Calculations on a freestanding sheet of WSe₂ with DFT-PBE yield an ionization energy of 5.0 eV.
Calculations on a freestanding sheet of SbNbC₂ with HSE03 (remark: doubtful) yield an ionization energy of 6.1 eV.
With r2SCAN+D3(BJ), we obtain for a sheet of GaSe (two layers, turned 180°, Se over a hollow) an ionization energy of 5.7 eV.
Calculations on a freestanding sheet of GeBi₂Te₄ (two monolayers in the same orientation, tellurium above bismuth) with DFT-PBE yield an ionization energy of 4.7 eV.
With r2SCAN+rVV10, we obtain for a sheet of CdCl2 (two layers, parallel, Cl over a deeper Cl) an ionization energy of 8.4 eV.
Calculations on a freestanding sheet of MoSSe with PBE+D3(BJ) (remark: doubtful) yield an ionization energy of 5.2 eV.
Calculations on a freestanding sheet of PtSSe (bilayer, one layer rotated by 180°, Se directly above Se) with r2SCAN+rVV10 (remark: doubtful) yield an ionization energy of 6.3 eV.
With PBE+D3(BJ), we obtain for a freestanding sheet of MoSTe (remark: doubtful) an ionization energy of 5.9 eV.
With DFT (LDA), we obtain for a freestanding sheet of ScSbTe₃ (remark: doubtful) an ionization energy of 4.6 eV.
Calculations on a freestanding sheet of Al₂SeS (two monolayers in the same orientation, selenium above aluminum) with r2SCAN+D4 yield an ionization energy of 6.0 eV.
Calculations on a sheet of InSe (two layers, turned 180°, Se over In) with PBE+D3(BJ) yield an ionization energy of 5.7 eV.
Calculations on a freestanding sheet of Bi₂Te₃ (bilayer, one layer rotated by 180°, Te directly above Te) with rev-vdW-DF2 yield an ionization energy of 5.3 eV.
Calculations on a freestanding sheet of SnS₂ (2L, θ = 180°, S aligned over a deeper S atom) with PBE+D3(BJ) yield an ionization energy of 6.7 eV.
Calculations on a freestanding sheet of GaInSeTe with HSE06@PBE (remark: doubtful) yield an ionization energy of 5.2 eV.
With PBE+D3(BJ), we obtain for a freestanding sheet of BiSbSe₂Te (parallel bilayer, Se-on-Se stacking) an ionization energy of 5.4 eV.
With HSE06@PBE, we obtain for a freestanding sheet of PbBr₂ (untwisted bilayer, Br over a subsurface Br site of the other layer) an ionization energy of 7.5 eV.
Calculations on a sheet of Sb2SeTe2 (two layers, turned 180°, Se over Te) with DFT-HSE06 (remark: doubtful) yield an ionization energy of 4.6 eV.
With PBE+D3(BJ), we obtain for a freestanding sheet of ZrAsBr (two monolayers in the same orientation, arsenic above bromine) (remark: doubtful) an ionization energy of 4.7 eV.
Calculations on a sheet of VPO3 (two layers, turned 180°, O over O) with DFT (LDA) (remark: doubtful: the cells may be in different spin or electronic states, so their differences needn't come from the stated change) yield an ionization energy of 5.3 eV.
Calculations on a freestanding sheet of NiBr₂ (two monolayers in the same orientation, bromine above nickel) with PBE+D3(BJ) yield an ionization energy of 5.9 eV.
With MS2, we obtain for a sheet of NiClBr (two layers, turned 180°, Cl over Br) (remark: doubtful) an ionization energy of 6.1 eV.
With WC, we obtain for a freestanding sheet of WTe₂ (bilayer, one layer rotated by 180°, Te at the hollow site) an ionization energy of 4.8 eV.
With DFT-HSE06, we obtain for a freestanding sheet of MoSe₂ (bilayer, one layer rotated by 180°, Se at the hollow site) an ionization energy of 5.5 eV.
Calculations on a sheet of WS2 (two layers, turned 180°, S over a hollow) with r2SCAN+rVV10 yield an ionization energy of 5.6 eV.
Calculations on a freestanding sheet of Bi₂Se₃ (bilayer, 180° twist, Se on top of Bi) with PBE+D3 yield an ionization energy of 5.7 eV.
Calculations on a freestanding sheet of GaInSe₂ (bilayer, one layer rotated by 180°, Se at the hollow site) with PBE+D3 (remark: doubtful) yield an ionization energy of 5.7 eV.
With DFT (LDA), we obtain for a freestanding sheet of GaTe an ionization energy of 5.6 eV.
Calculations on a freestanding sheet of InTe (bilayer, one layer rotated by 180°, Te directly above Te) with HSE03 yield an ionization energy of 5.5 eV.
Calculations on a sheet of WSTe with PBE+D3(BJ) (remark: doubtful) yield an ionization energy of 4.4 eV.
Calculations on a sheet of InS with PBE+D3(BJ) yield an ionization energy of 6.4 eV.
Calculations on a freestanding sheet of ScInSTe₂ (two monolayers in the same orientation, sulfur above indium) with PBE+D3(BJ) (remark: doubtful) yield an ionization energy of 4.9 eV.
Calculations on a sheet of Sb2Se2Te with PBE+D3 (remark: doubtful) yield an ionization energy of 4.7 eV.